r2SCAN+rVV10 run on C28H28Br2N2O12 (No. 2) finished: electric field gradient V_zz at N = 2.12 ×10²¹ V/m², asymmetry parameter of the electric field gradient at N = 0.32, absolute value of eQV_zz/h at the nitrogen nucleus = 1.05 MHz, highest zero-field quadrupole resonance frequency of the N nuclei = 0.871 MHz, electric field gradient V_zz at Br = 76.9 ×10²¹ V/m², asymmetry parameter of the electric field gradient at Br = 0.16
r2SCAN+rVV10 run on HfMnSe4 (No. 10) finished: electric field gradient V_zz at Mn = 1.59 ×10²¹ V/m², asymmetry parameter of the electric field gradient at Mn = 0.48, absolute value of eQV_zz/h at the manganese nucleus = 12.7 MHz, highest zero-field quadrupole resonance frequency of the Mn nuclei = 3.65 MHz, electric field gradient V_zz at Hf = -4.20 ×10²¹ V/m², asymmetry parameter of the electric field gradient at Hf = 0.90
r2SCAN run on β-Al9Mn3Si finished: electric field gradient V_zz at Mn = 2.48 ×10²¹ V/m², asymmetry parameter of the electric field gradient at Mn = 0.70, absolute value of eQV_zz/h at the manganese nucleus = 19.8 MHz, highest zero-field quadrupole resonance frequency of the Mn nuclei = 5.50 MHz, electric field gradient V_zz at Si = -5.37 ×10²¹ V/m², asymmetry parameter of the electric field gradient at Si = 0.00
r2SCAN+rVV10 run on I6In2SnTl2 (No. 12) finished: electric field gradient V_zz at Tl = 2.55 ×10²¹ V/m², asymmetry parameter of the electric field gradient at Tl = 0.51, electric field gradient V_zz at In = 0.93 ×10²¹ V/m², asymmetry parameter of the electric field gradient at In = 0.09, absolute value of eQV_zz/h at the indium nucleus = 17.3 MHz, highest zero-field quadrupole resonance frequency of the In nuclei = 2.88 MHz
r2SCAN+U run on Ba6Cl6F12Mn2Zn (No. 147) finished: electric field gradient V_zz at Ba = -3.55 ×10²¹ V/m², asymmetry parameter of the electric field gradient at Ba = 0.93, absolute value of eQV_zz/h at the barium nucleus = 20.3 MHz, highest zero-field quadrupole resonance frequency of the Ba nuclei = 11.5 MHz, electric field gradient V_zz at Zn = 0.27 ×10²¹ V/m², asymmetry parameter of the electric field gradient at Zn = 0.00
r2SCAN run on TaP2O7 (Pa-3) finished: electric field gradient V_zz at Ta = 14.1 ×10²¹ V/m², asymmetry parameter of the electric field gradient at Ta = 0.13, absolute value of eQV_zz/h at the tantalum nucleus = 1083 MHz, highest zero-field quadrupole resonance frequency of the Ta nuclei = 232 MHz, electric field gradient V_zz at P = 5.07 ×10²¹ V/m², asymmetry parameter of the electric field gradient at P = 0.42
r2SCAN+rVV10 run on F2H4NO2P (No. 62) finished: electric field gradient V_zz at N = -0.92 ×10²¹ V/m², asymmetry parameter of the electric field gradient at N = 0.90, absolute value of eQV_zz/h at the nitrogen nucleus = 0.453 MHz, highest zero-field quadrupole resonance frequency of the N nuclei = 0.442 MHz, electric field gradient V_zz at P = -9.50 ×10²¹ V/m², asymmetry parameter of the electric field gradient at P = 0.52
r2SCAN run on AlHfY (No. 129) finished: electric field gradient V_zz at Y = -3.37 ×10²¹ V/m², asymmetry parameter of the electric field gradient at Y = 0.00, electric field gradient V_zz at Hf = -10.7 ×10²¹ V/m², asymmetry parameter of the electric field gradient at Hf = 0.00, absolute value of eQV_zz/h at the hafnium nucleus = 869 MHz, highest zero-field quadrupole resonance frequency of the Hf nuclei = 186 MHz
r2SCAN run on Ga2SbSc5 (No. 140) finished: electric field gradient V_zz at Ga = 4.91 ×10²¹ V/m², asymmetry parameter of the electric field gradient at Ga = 0.69, absolute value of eQV_zz/h at the gallium nucleus = 20.3 MHz, highest zero-field quadrupole resonance frequency of the Ga nuclei = 10.9 MHz, electric field gradient V_zz at Sb = 2.62 ×10²¹ V/m², asymmetry parameter of the electric field gradient at Sb = 0.00
r2SCAN+rVV10 run on Na2O2·8H2O (C2/c) finished: electric field gradient V_zz at Na = 0.54 ×10²¹ V/m², asymmetry parameter of the electric field gradient at Na = 0.49, absolute value of eQV_zz/h at the sodium nucleus = 1.35 MHz, highest zero-field quadrupole resonance frequency of the Na nuclei = 0.701 MHz
r2SCAN run on Al2MgPd2Ti (No. 164) finished: electric field gradient V_zz at Al = 3.78 ×10²¹ V/m², asymmetry parameter of the electric field gradient at Al = 0.01, absolute value of eQV_zz/h at the aluminum nucleus = 13.4 MHz, highest zero-field quadrupole resonance frequency of the Al nuclei = 4.01 MHz
r2SCAN run on AlCa6Zn (No. 139) finished: electric field gradient V_zz at Zn = -1.02 ×10²¹ V/m², asymmetry parameter of the electric field gradient at Zn = 0.00, absolute value of eQV_zz/h at the zinc nucleus = 3.00 MHz, highest zero-field quadrupole resonance frequency of the Zn nuclei = 0.900 MHz, electric field gradient V_zz at Al = 0.32 ×10²¹ V/m², asymmetry parameter of the electric field gradient at Al = 0.00
r2SCAN run on PdRhY2 (No. 26) finished: electric field gradient V_zz at Rh = -1.52 ×10²¹ V/m², asymmetry parameter of the electric field gradient at Rh = 0.81, electric field gradient V_zz at Pd = 5.52 ×10²¹ V/m², asymmetry parameter of the electric field gradient at Pd = 0.56, absolute value of eQV_zz/h at the palladium nucleus = 88.2 MHz, highest zero-field quadrupole resonance frequency of the Pd nuclei = 25.1 MHz
r2SCAN run on vanadium monosulfide (No. 187) finished: electric field gradient V_zz at V = 1.34 ×10²¹ V/m², asymmetry parameter of the electric field gradient at V = 0.24, absolute value of eQV_zz/h at the vanadium nucleus = 1.69 MHz, highest zero-field quadrupole resonance frequency of the V nuclei = 0.359 MHz, electric field gradient V_zz at S = 0.33 ×10²¹ V/m², asymmetry parameter of the electric field gradient at S = 0.80
r2SCAN run on AlCuSe4Zn2 (No. 121) finished: electric field gradient V_zz at Se = -7.24 ×10²¹ V/m², asymmetry parameter of the electric field gradient at Se = 0.81
r2SCAN+rVV10 run on As2La6P3Se (No. 12) finished: electric field gradient V_zz at As = 0.50 ×10²¹ V/m², asymmetry parameter of the electric field gradient at As = 0.18, absolute value of eQV_zz/h at the arsenic nucleus = 3.78 MHz, highest zero-field quadrupole resonance frequency of the As nuclei = 1.90 MHz, electric field gradient V_zz at Se = -1.12 ×10²¹ V/m², asymmetry parameter of the electric field gradient at Se = 0.43